Computed values

amorphous In-Ga-Zn oxide (In:Ga:Zn = 3:1:2), Ga atom (bonded to 5 O; 3.80 Å from the defect) at an O vacancy (charge +2; the missing O was bonded to 1 In, 1 Ga and 2 Zn; nearest metals Zn at 2.6 Å, Zn at 2.9 Å, Ga at 3.1 Å, In at 3.1 Å and In at 3.4 Å) by r2SCAN meta-GGA (remark: such values missed their lab check; a learned potential made the glass; includes a lasting rearrangement of the glass; the sign means little, as η is near 1) → C_Q(⁷¹Ga) -9.4 MHz, electric field gradient asymmetry parameter 0.96
gaseous germanium tetraiodide (GeI4), I atom (bonded to Ge; one of 4 alike), free molecule by r²SCAN on r²SCAN+rVV10 geometries → Bader charge on I in the ground state -0.24 e, Q_Bader of I (final state, incl. core-hole charge) 0.27 e
Mo-terminated A15 Mo3Si(001) / 2.8 O atoms per nm² / Mo2Si-terminated A15 Mo3Si(001) junction, from bottom to top, no twist between close-packed directions by r2SCAN meta-GGA (remark: an idealized interface) → average QTAIM (Bader) charge of the interlayer O atoms -1.33 e, smallest distance between an oxygen atom and any silicon atom 1.68 Å, smallest distance between an oxygen atom and any molybdenum atom 1.98 Å
wet-etch step in which aqueous F⁻ breaks the Si-O bond of the SiO2 cluster model Si(OH)3-OSiH3, extra explicit waters: 6, etchant: 1 M, mechanism: associative by ωB97M-V/C-PCM//B3LYP-D4 (remark: this method missed its lab check) → free energy of activation ΔG_act (25 °C, max. rise from reactants or any prior minimum) 58.2 kJ mol⁻¹, common logarithm of the transition-state theory (TST) rate per bond per second in 1 molar etchant at 25 °C 2.6
a-InGaZnO4 cooled at a rate of 3 × 10¹² K/s, In atom (neighbours O at 2.12, 2.12, 2.19 and 2.20 Å; H at 1.81 Å; nearest metal Zn at 3.21 Å; 1.81 Å from the defect) at an O vacancy holding two H (charge 0; as two H on metals; the missing O was bonded to 3 Ga; nearest metals Ga at 1.6 Å, Ga at 2.1 Å, Ga at 2.8 Å, Ga at 2.9 Å and Zn at 3.3 Å) by HSE06 ΔSCF on r²SCAN geometries (remark: not checked against measurements; a learned potential made the glass; includes a lasting rearrangement of the glass) → In 3d binding energy relative to the average for indium in the defect-free film -0.18 eV
(3-aminopropyl)triethoxysilane adsorbed on W(110), with half a layer of O in threefold hollows (2×1), intact molecule, surface coverage 0.59 nm^-2 by r²SCAN+rVV10 (remark: not checked against measurements) → adsorbate binding energy E_b (more negative = stronger binding) -2.24 eV
a-InGaZnO (In:Ga:Zn = 3:2:1) with one O atom replaced by Cl, charge -1, as a chloride ion, with two electrons trapped near it, with Cl bonded to Ga at 2.33 Å, In at 2.52 Å by r2SCAN meta-GGA (remark: a learned potential made the glass; in a larger cell the conduction band may take its electrons) → harmonic wavenumber of the highest localised defect vibration (host immobilised) 259 cm⁻¹, Bader charge of that Cl -0.63 e
non-crystalline TiO2 with 4.1 surface OH groups per square nanometer, reaction O-H* + HfCl4 → O-HfCl3* + HCl at a full inhibitor layer of acetylacetone (enol) (bound by Hacac + OH* → C5H7O2* + H2O; 2.0 per nm²), 1.46 nm² surface unit cell, gas-phase pressure of 10 Pa by transition-state theory on HSE06-D3(BJ)//r²SCAN+rVV10 (remark: not checked against measurements; one patch of a glass that a learned potential made; with estimated vibrations) → Arrhenius E_a of the reaction from the adsorbed state at 250 °C 0.73 eV, log k (base 10, k in s⁻¹) for the surface reaction from the adsorbed state at 250 °C 6.1, lg(k_rev/s⁻¹), T = 250 °C 8.8, Arrhenius-form activation energy for release of the gaseous product from the surface at 250 °C 0.45 eV, 250 °C desorption rate constant of the gaseous product, as log10(k/s⁻¹) 11.5, log10 of the reactive sticking probability at 250 °C 0.0
adsorbate-free Cu (111) facet, Cl atom (bonded to 3 Cu of the surface; one of 3 alike) of reacted SnCl4 (split into Cl2Sn (on Cu) and 2 × Cl (on Cu)), adsorbate coverage of 1.14 per nm² by PBEsol ΔSCF on r²SCAN+rVV10 geometries (remark: not checked against measurements; other products may be lower) → Cl 2p3/2 BE shift (after adding the work function of the surface without adsorbates, reference: Cl attached to Sn in SnCl4 vapor) -2.96 eV
rhombohedral perovskite lanthanum aluminum oxide, oxygen-site nitrogen, net charge +3 e by r2SCAN meta-GGA (remark: such values missed their lab check, which had only other elements) → initial-state shift in Al 2p core-electron binding energy (ΔCEBE) from its perfect-crystal value, for a single atom 1.9 Å from the defect center 0.22 eV, initial-state La 3d ΔBE referenced to the defect-free host (1 atom, distance to defect center 2.6 Å, algebraic minimum over 2 nonequivalent sites at that distance) -0.34 eV, La 3d BE shift vs. defect-free bulk in the initial-state approximation (single atom 2.6 Å from the defect centre, higher-valued of 2 environments at this distance) 0.46 eV, initial-state shift in Al 2p core-electron binding energy (ΔCEBE) from its perfect-crystal value, for a single atom 2.6 Å from the defect center 0.41 eV, initial-state shift in La 3d core-electron binding energy (ΔCEBE) from its perfect-crystal value, for a single atom 3.2 Å from the defect center 0.25 eV, initial-state shift in La 3d core-electron binding energy (ΔCEBE) from its perfect-crystal value, for a single atom 3.3 Å from the defect center 0.31 eV
polar orthorhombic (Pca21) Hf0.5Zr0.5O2 with Sc on 6.25% of the cation sites and W on 3.12% of the cation sites, stress-free, one quasi-random Zr15Hf14Sc2WO64 cell by r²SCAN+rVV10 (remark: not checked against measurements) → ε_∞ (mean) 4.96
CH3NH* → CH3N* + H* step on the Si-terminated PtSi(011) slab (axes b < a < c) by RPBE//rev-vdW-DF2 → activation energy from the adsorbed reactant 1.86 eV
bixbyite indium sesquioxide, indium-site iron, In site, CN = 6 (O), d_avg = 2.19 Å, M = 4 μB (q = +1), 5 μB (q = 0) by HSE06 + one-dimensional multiphonon theory (remark: the host also self-traps holes; such values missed their lab check badly, and real capture can be far faster) → hole capture cross-section σ_p at 300 K via direct multiphonon emission, defect charge q = 0 before capture 3.7e-15 cm², hole capture cross-section σ_p at 150 K via direct multiphonon emission, defect charge q = 0 before capture 5.9e-15 cm², hole capture cross-section σ_p at 450 K via direct multiphonon emission, defect charge q = 0 before capture 2.6e-15 cm², hole trapping coefficient at 300 K via direct multiphonon emission, trap charge state 0 prior to capture 1.9e-08 cm³/s, local Arrhenius activation energy of the cross-section for capturing a hole at charge 0, near 300 K -0.02 eV
amorphous mixed oxide of indium, gallium and zinc in the atomic proportions 5:1:6, In atom (neighbours O at 2.05, 2.11, 2.15, 2.18 and 2.40 Å; nearest metal In at 2.99 Å; 2.79 Å from the defect) at an O vacancy holding two H (charge +1; as two H on metals; the missing O was bonded to 2 In and 1 Ga; nearest metals Ga at 1.7 Å, In at 2.1 Å, Zn at 3.1 Å, In at 3.3 Å and Zn at 3.3 Å) by r2SCAN meta-GGA (remark: a learned potential made the glass; the structure isn't a minimum in HSE06; this method's Ga and In couplings were 30 to 70% too small in two measured radicals; the isotropic part lacks core polarization; this form is never the stable one in HSE06) → a_iso(¹¹⁵In) -47.8 MHz, smallest-magnitude eigenvalue of the In-115 hyperfine matrix -46.0 MHz, ¹¹⁵In hyperfine interaction along the principal axis of second-strongest coupling -47.1 MHz, largest-magnitude eigenvalue of the In-115 hyperfine matrix -50.4 MHz
surface reaction Mo(NH)Br(ads) → Mo(NH)(ads) + Br(ads) on the Mo/N-terminated (001) plane of β-Mo2N by harmonic transition-state theory on optB88-vdW//rev-vdW-DF2 (remark: the same calculation in rev-vdW-DF2 missed its lab check on barriers; the saddle has no imaginary mode on a rigid slab; the program warned about an electronic state) → log10(k_f/s⁻¹) at 200 °C 5.2, log10(k_f/s⁻¹) at 300 °C 6.6, log10(k_f/s⁻¹) at 400 °C 7.5
gas-phase reaction Si(CH3)3(OC(CF3)(CHC(CF3)(O))) → Si(CH2)(CH3)(OC(CF3)(CHC(CF3)(O))) + CH4 by rev-vdW-DF2//PBE0-D3(BJ) (remark: the same calculation in ωB97M-V missed its lab check on main-group barriers) → ΔH‡(298 K), single step 304.9 kJ mol⁻¹